Formula; Space group; Theory; αL (directional avg., 300 K, ML potential) [×10⁻⁶ K⁻¹]; Linear thermal expansivity α averaged over 300–1000 K with a machine-learned force field [×10⁻⁶ K⁻¹]; Grüneisen parameter γ at 300 K (MLIP); MLIP-predicted isochoric thermal pressure coefficient at 300 K [MPa/K]; a-axis CTE at 300 K (MLIP) [×10⁻⁶ K⁻¹]; Linear thermal expansivity parallel to b at T = 300 K (machine-learned force field) [×10⁻⁶ K⁻¹]
MgB₂S₄; #74; a learned potential, quasi-harmonic to first order, on a structure that the potential relaxed and DFT didn't; 4.1; 5.5; 0.38; 0.64; 5.0; 3.9
MgAl₆SnSb₈; #111; a learned potential, quasi-harmonic to first order, on a structure that the potential relaxed and DFT didn't; 4.2; 4.8; 0.54; 0.69; 4.3; 4.3
Ta₃Ir₂Si₃; #63; a learned potential, quasi-harmonic to first order, on a structure that the potential relaxed and DFT didn't; 6.7; 7.2; 2.01; 4.93; 9.7; 3.0
CaHf₃B₈; #191; a learned potential, quasi-harmonic to first order, on a structure that the potential relaxed and DFT didn't; 5.4; 7.2; 1.30; 3.39; 4.8; 4.8
Y8SiP6; Fm-3m; a learned potential, quasi-harmonic to first order, on a structure that the potential relaxed and DFT didn't; 8.3; 8.9; 1.27; 2.01; 8.3; 8.3